a Si vacancy near the interface of SiO2 on 4H-SiC(11-20) (3.8 Å into the 4H-SiC from interface 2, at a site bonded to 4 C, Fermi level at the VBM of 4H-SiC, against Si) was studied in r²SCAN (remark: one site in one model; not checked against measurements), where its defect formation energy in charge state -1 equals 8.55 eV, its defect formation energy in charge state -2 equals 10.46 eV, its defect formation energy in charge state -3 equals 12.92 eV and its defect formation energy in charge state -4 equals 15.89 eV.

SiBr3 adsorbed on Mo(110) was studied in rev-vdW-DF2 (remark: this method missed its lab check; some starts fell apart, so it may be short-lived), where its formation energy taking HBr(g), SiH4(g) and H2(g) as reference states equals -3.97 eV.

Within r²SCAN, V_O near the a-HfO2/a-InGaZn4O7 interface (2.9 Å into the amorphous InGaZn4O7 from interface 2, at a site bonded to 1 Ga + 3 Zn, Fermi level at the VBM of amorphous InGaZn4O7, against O2 molecules) (remark: one site in one model; a lower structure may be missing; not checked against measurements) is found to have a defect formation energy in charge state +2 of -0.24 eV.

Within r²SCAN, N_O in amorphous In-Zn oxide (In:Zn = 1:5) (at an O site originally bonded to Zn at 2.02 Å, Zn at 2.04 Å, Zn at 2.05 Å, In at 2.30 Å, Fermi level at the conduction band minimum, against ½N2 and ½O2) (remark: a learned potential made the glass; not checked against measurements, and a related check on crystals missed; a single hole may be bound too weakly; one site in one model) is found to have a formation energy in charge state 0 of 4.37 eV.

Within optB88-vdW//rev-vdW-DF2, CH2CCHC adsorbed on Al-terminated θ-CuAl2(001) (remark: the same calculation in rev-vdW-DF2 missed its lab check; the surface itself rearranges) is found to have a formation energy (reference species: CH4(g), H2(g)) of 4.72 eV.

Within HSE, chlorine incorporated in place of oxygen in a low-density amorphous InGaZnO4 network (mass density 5.53 g/cm³) (at an O site originally bonded to Ga at 1.86 Å, Zn at 1.94 Å, In at 2.32 Å, In at 2.40 Å, Fermi level at the conduction band minimum, against ½Cl2 and ½O2) (remark: a learned potential made the glass; not checked against measurements; one site in one model; a lower form of another sort isn't counted) is found to have a formation energy in charge state +1 of 2.13 eV.

Within r²SCAN+rVV10//rev-vdW-DF2, Ru(C6H6)(ads) on Ru(10-15) (remark: the same calculation in rev-vdW-DF2 missed its lab check) is found to have a formation energy referenced to solid Ru and gas-phase CH4 and H2 of 4.60 eV.

a peroxide defect formed by hole self-trapping (charge state +2) in a-In2O3 (on atoms within a few Å of an O site at the top of the valence band, originally bonded to In at 2.14 Å, In at 2.21 Å, In at 2.31 Å, In at 2.31 Å, Fermi level at the conduction band minimum, against the perfect film) was studied in HSE (remark: a learned potential made the glass; not checked against measurements, and a related check on crystals missed; one site in one model), where its formation energy in charge state +2 equals 2.08 eV.

Within optB88-vdW//rev-vdW-DF2, IrI adsorbed on Ir(111) (remark: the same calculation in rev-vdW-DF2 missed its lab check) is found to have a formation energy referenced to solid Ir and gas-phase HI and H2 of -0.46 eV.

Within RPBE//rev-vdW-DF2, CH3CH2CH2CH2 adsorbed on Rh(111) (remark: the same calculation in rev-vdW-DF2 missed its lab check) is found to have a formation energy (reference species: CH4(g), H2(g)) of 3.51 eV.

O-vacancy defect in amorphous Ga2O3 (mean over sites, Fermi level at the conduction band minimum, against ½O2) was studied in HSE06 (relaxed in HSE06) (remark: a learned potential made the glass; not checked against measurements), where its formation energy in charge state +2 equals 5.13 eV and its formation energy in charge state 0 equals 3.92 eV.

adsorbed atomic N on Si-terminated CoSi2(111) was studied in optB88-vdW//rev-vdW-DF2 (remark: the same calculation in rev-vdW-DF2 missed its lab check; the surface itself rearranges), where its formation energy (reference species: NH3(g), H2(g)) equals 1.15 eV.